First-principles data

non-crystalline In–Ga–Zn oxide with [In]:[Ga]:[Zn] = 4:1:1, O atom (bonded to 2 In, 1 Ga and 1 Zn; 2.78 Å from the defect) at an O vacancy holding one H (charge +1; as H on metal; the missing O was bonded to 2 In, 1 Ga and 1 Zn; nearest metals In at 2.1 Å, Ga at 2.1 Å, In at 2.2 Å, Zn at 2.4 Å and Zn at 3.4 Å) by LAK on r2SCAN geometries (remark: such values missed their lab check; a learned potential made the glass; the sign means little, as η is near 1) -> ¹⁷O NMR quadrupolar coupling parameter C_Q -2.30 MHz
the aqueous conversion of [Fe(NH2OH)3(H2O)3]³⁺ (octahedral, sextet, ligand bound by 3 O on N, protonated at amine N ×3) to [Fe(NH2OH)3(H2O)3]³⁺ (octahedral, doublet, ligand bound by 3 O on N, protonated at amine N ×3), ligand, in any protonation state: hydroxylamine by PBE0-D3(BJ)/SMD//B3LYP-D4 with no outer waters (remark: not checked against measurements) -> ΔG°(25 °C) 97.8 kJ/mol
rutile TiO2, (110) film at -2% biaxial strain, space group Imma by r2SCAN+rVV10 (remark: not checked against measurements) -> strain energy with respect to the stress-free structure 50.3 meV per formula unit, average in-plane stress σ<sub>avg</sub> (> 0 for tension) -13.3 GPa
one excess Ru atom in amorphous Si-rich silicon nitride (SiN) hydrogenated to 13 at.% H, midgap Fermi level by r2SCAN+rVV10 on r2SCAN geometries (remark: not checked against measurements; the glass is a bond-switching model) -> equilibrium charge state 0.00 e
non-crystalline In–Ga–Zn oxide with [In]:[Ga]:[Zn] = 5:1:3, Zn atom (bonded to 4 O at 1.91 to 2.21 Å), quenched structure 1, no defects by r2SCAN (remark: such values missed their lab check; a learned potential made the glass) -> ⁶⁷Zn quadrupolar coupling constant C_Q -26.8 MHz, electric field gradient asymmetry parameter 0.78
bare C54-TiSi2(001), Ta atom (in Cl4Ta; bonded to 4 Cl, and to 2 Si and 2 Ti of the surface) of reacted TaCl5 (split into Cl4Ta (on Si and Ti) and Cl (on Ti)), coverage 0.64 per nm² by r2SCAN ΔSCF on r2SCAN+rVV10 geometries (remark: its lab check passed, but had no case like this; the thin slab distorts; the surface is metastable, as it has a lower form; its calibration, in a metal, may not carry over; other products may be lower; less sure for a transition metal in a compound) -> binding energy of the Ta 4f7/2 photoemission line (zero at the Fermi level, calibrated using one measured line) 23.58 eV
amorphous Na<sub>2</sub>Si<sub>2</sub>O<sub>5</sub> network, reaction Si-O + H2O → Si-OH + H-O of one molecule with one Si-O bond, one representative bond, r = 1.56 Å, attacked atom Si (neighbors O ×4), leaving atom O (neighbors Si ×1, Na ×3, angles to the bond 112°/113°/144°) by rev-vdW-DF2 on r2SCAN+rVV10 geometries (remark: barely checked against measurements; a learned potential made the glass; other bonds change too; probably about 0.2 eV too low, to judge by coupled cluster on molecules; the search is unsure in glasses with a metal; includes the molecule's move from another atom, where it may react more easily; the attacked bond doesn't fully break) -> activation energy relative to the molecule's lowest-energy state next to the bond 1.45 eV
SrCl⁺ + Cl dissociation pathway of isolated SrCl<sub>2</sub>⁺ by ωB97M-V//ωB97X-D3(BJ) (remark: not checked against measurements) -> 0 K dissociation energy 1.17 eV
the gas-phase reaction Hf(CH3O)(MeCp)2(CH3) + SiH(NH2)3 → HfH(CH3O)(MeCp)2 + Si(CH3)(NH2)3, second reactant: a molecular model of a hydride on nitride; surface modeled: silicon nitride by ωB97M-V//ωB97X-D3(BJ) (remark: not checked against measurements) -> activation enthalpy at 298 K relative to the separated reactants on the singlet surface 90.5 kJ/mol
HfSiO<sub>4</sub> (hafnium orthosilicate) (No. 141), Zr-on-Hf substitution (Zr<sub>Hf</sub>) by DD-RSH-CAM -> zero-phonon line (ZPL) for hole capture at q = -1 7.47 eV, reorganization energy for hole capture by the q = -1 defect 1.00 eV, average phonon energy for hole capture in charge state -1 94 meV, lower bound on the HR factor for hole capture at charge -1 10.5, classical barrier for nonradiative hole capture in charge state -1 10.55 eV, luminescence band maximum for radiative capture of a hole by the defect with charge -1 6.48 eV
Rh (metallic rhodium) (No. 225), (112)-oriented surface, miscut from (111), without reconstruction by r2SCAN+rVV10 on rescaled PBEsol geometries (remark: not checked against measurements) -> workfunction 4.90 eV [experimental value: Rh (fcc, Fm-3m): work function 4.8 eV (photoelectric)]
α-cristobalite SiO2(101) with 4.9 Si-CH3 per nm², F atom (bonded to C of the surface) of reacted ClF3 (split into ClF (with no bond to the surface), CH3F (with CH3 from the slab, with no bond to the surface) and F (on Si)), coverage 0.61 per nm² by r2SCAN+rVV10 (remark: other products may be lower) -> distance from adsorbate F to the bonded surface C atom 1.39 Å, z coordinate relative to the highest non-hydrogen atom of the slab without adsorbate 1.2 Å
wurtzite AlN co-doped with Ca (4.17% of cation sites) and Zr (4.17% of cation sites), fully relaxed, single Al<sub>44</sub>Ca<sub>2</sub>Zr<sub>2</sub>N<sub>48</sub> SQS by HSE06 (remark: this method missed its lab check) -> calculated E<sub>gap</sub> (counting any defect levels) 4.74 eV
NH<sub>2</sub> on 4H-polytype SiC(0001) whose top Si atoms each carry one OH, associative (non-dissociative) adsorption at 1.02 nm⁻² by r2SCAN+rVV10 (remark: an idealized termination) -> q<sub>ads</sub> (Bader, net) 0.03 e, vacuum level shift ΔE<sub>vac</sub> due to adsorption -0.35 eV, adsorbate spin magnetic moment from Hirshfeld partitioning (absolute value) 0.93 Bohr magnetons
clean Cu(111), C atom (bonded to 3 H and C; one of 2 alike) of intact adsorbed acetylacetone (enol), coverage = 1.14/nm2 by PBEsol ΔSCF on r2SCAN+rVV10 geometries (remark: its lab check passed, but had no case like this) -> binding energy of the C 1s photoemission line (zero at the Fermi level, calibrated using one measured line) 284.86 eV
Ag (Fm-3m), Cr on Ag's site by r2SCAN -> site-projected magnetic moment at the solute, μ<sub>solute</sub> 4.0 Bohr magnetons, defect-induced change in total magnetic moment 4.4 Bohr magnetons
interstitial Cu at the Σ19 (331)[1-10] symmetric tilt grain boundary in diamond-cubic Si, most stable interstitial site, charge +1, one solute atom per 0.97 nm² by r2SCAN (remark: not checked against measurements; no finite-size charge correction) -> E<sub>seg</sub> relative to an interstitial site in bulk Si (negative if bound) -0.22 eV
non-crystalline In–Ga–Zn oxide with [In]:[Ga]:[Zn] = 5:1:6, In atom (bonded to 5 O; 3.97 Å from the defect) at an O vacancy holding two H (charge +2; as one H on metal and a hydroxyl; the missing O was bonded to 3 In; nearest metals In at 2.0 Å, In at 2.3 Å, In at 2.6 Å, In at 2.9 Å and In at 3.3 Å) by r2SCAN (remark: not checked against measurements; a learned potential made the glass; without the cell's charged background, about 0.2 eV higher per unit of positive charge; with the core hole its sign may differ) -> initial-state ΔBE(In 1s) vs. the In mean in the defect-free film 0.14 eV, defect-induced initial-state shift in the In 1s binding energy of the same atom 0.09 eV
CoAl (cobalt monoaluminide) (No. 221), unsupported 0.8-nm-thick nanosheet with (110) faces, made, 4-monolayer film, J ∥ [1-10], 300 K by r2SCAN on rescaled PBEsol geometries (remark: not checked against measurements) -> ballistic conductance per unit width 6.10 G₀/nm, conductance per unit cross-section in the ballistic limit 0.593 ×10¹⁵ S/m², ballistic conductance per area normalized to the bulk value 1.56, conductivity relative to bulk at the same constant relaxation time 1.13
freestanding (001)-oriented tetragonal Hf<sub>0.5</sub>Zr<sub>0.5</sub>O<sub>2</sub> (P42/nmc) thin film with a thickness of 6 cation layers, indices in the a, b, c = 3.6, 3.6, 5.2 Å setting, Hf/Zr alternating plane by plane, after adsorption of 2 HF per side per 26 Å² cell by r2SCAN on r2SCAN+rVV10 geometries (remark: not checked against measurements) -> bulk energy of the parent phase with respect to monoclinic P21/c bulk 113.7 meV per cation
gaseous Ta(NH2)2⁺, triplet, cation of: diamidotantalum by ωB97X-D3(BJ) (remark: a ground state's spin is unsure) -> r(Ta-N) (center to ligand) 1.913 Å, N-Ta-N bond angle 120 degrees
melt-quenched amorphous InGaZnO<sub>4</sub> (quench rate 3 K/ps), Ga atom (with a share of the trapped electrons; neighbours O at 1.88, 1.90 and 1.91 Å; nearest metal In at 2.66 Å; 3.06 Å from the defect) at interstitial H (charge -1; as a hydroxyl; nearest metals Ga at 2.4 Å, Zn at 2.5 Å, Zn at 2.9 Å, Zn at 2.9 Å and Ga at 3.1 Å) by r2SCAN (remark: a learned potential made the glass; metals trap two of the electrons, and in HSE06 such forms are almost never as stable as charge +1) -> change in atomic-sphere s occupancy Δn<sub>s</sub> (same atom, with the defect minus without) 0.05
W_Al at the Σ5 (210)[001] STGB in L1₂ Al<sub>3</sub>Sc, solute coverage of one atom per 1.12 nm² by r2SCAN (remark: not checked against measurements) -> Rice-Wang ΔW<sub>sep</sub> per solute, most favorable free-surface site on either side of the fracture (< 0 embrittling) 0.51 eV, W<sub>sep</sub>(segregated) − W<sub>sep</sub>(clean), solute at the lowest-energy site on either fracture surface 0.07 J m-2, energy to transfer the solute from a substitutional site in bulk Al<sub>3</sub>Sc to its most stable site on either fracture surface -0.33 eV
bixbyite indium sesquioxide, Ga-on-In substitution (Ga<sub>In</sub>), In site with S<sub>6</sub> symmetry, neutral charge state by PBEsol (partly with r2SCAN force constants) + T-matrix and Boltzmann transport (remark: the same calculation in r2SCAN missed its lab check) -> lattice thermal conductivity at 300 K for a defect concentration of 1 × 10¹⁷ cm⁻³ 12.8 W m-1 K-1, lattice component of the thermal conductivity at 300 K with 1 × 10¹⁸ defects per cm³ 12.8 W m-1 K-1, lattice thermal conductivity (LTC) with 1 × 10^19 defects/cm^3 at T = 300 K 12.8 W m-1 K-1, κ<sub>latt</sub>(300 K) at a defect concentration of 1×10²⁰ cm⁻³ 12.4 W m-1 K-1, phonon heat conductivity for 1 × 10²¹ defects per cubic centimeter at 300 K 10.5 W m-1 K-1